gas-phase reaction AlCl2(NEt2) → AlCl2(NHEt) + C2H4 / ωB97M(2)//PBE0-D3(BJ) (remark: not checked against measurements) / 298 K reaction enthalpy: 74.6 kJ mol⁻¹
gas-phase reaction V(NEt2)4 → V(NHEt)(NEt2)3 + C2H4 / r2SCAN-D4//PBE0-D3(BJ) (remark: not checked against measurements) / 298 K reaction enthalpy: 80.5 kJ mol⁻¹
gas-phase reaction La(NEt2)3 + H2O → La(NEt2)2(OH) + HNEt2 / PBE0-D3(BJ) (remark: not checked against measurements) / 298 K reaction enthalpy: -67.5 kJ mol⁻¹ / reaction entropy ΔSr (298 K, 1 bar): 50 J/(mol K)
the gas-phase reaction In(iBu)3 → InH(iBu)2 + Me2C=CH2 / CCSD(T)//PBE0-D3(BJ) (remark: not checked against measurements) / 298 K reaction enthalpy: 86.2 kJ mol⁻¹